cubic SrTiO3 (Pm-3m), Zn on Ti's site | DD-RSH-CAM | nearest-neighbor Zn-O distance (charge state 0) 1.98 Å | Zn off-site displacement, q = 0 0.13 Å
surface reaction SiHCl3* → SiHCl2* + Cl* on CoSi (100), Co/Si-terminated, carrying 1.9 EtCp per nm² beforehand, 1.56 nm² cell | r2SCAN+rVV10//rev-vdW-DF2 (remark: the same calculation in rev-vdW-DF2 missed its lab check on clean surfaces' barriers; DFT didn't follow the whole path; the slab's lower magnetic state isn't used; it binds differently on the clean surface; the clean surface's cell may differ in width) | transition-state energy relative to that on the clean surface, both referenced to the gas phase 0.87 eV